Computed values

Within r2SCAN+rVV10, triclinic C$_{15}$H$_{13}$N$_{3}$O$_{2}$S [P$\bar{1}$] is found to have an energy of formation of -0.07 eV/atom. Within r2SCAN+U, triclinic MgNiP$_{2}$O$_{7}$ [P$\bar{1}$] is found to have an energy of formation of -2.45 eV/atom. monoclinic LiTcBr$_{6}$ [C2/m] was studied in r2SCAN+rVV10, where its energy of formation equals -0.72 eV/atom. Within DFT-r2SCAN, Al8Ta6O27F [P1] is found to have an energy of formation of -3.16 eV/atom.